- orthorhombic MnFe2Pt3Ni6 in Pmm2, No. 25: GGA-PBEsol largest Fe–ligand distance in the first coordination shell 2.578 Å